{"formula": "Fr2AgYBr2Cl4", "sg": "I4/mmm", "xc": "PET-MAD-S 1.6 (machine-learned potential)", "VRH shear modulus G [GPa]": 11.48, "Hill-averaged Young's modulus [GPa]": 29.86, "C11 [GPa]": 41.18, "C12 [GPa]": 17.19, "C13 [GPa]": 13.57, "C33 [GPa]": 53.71}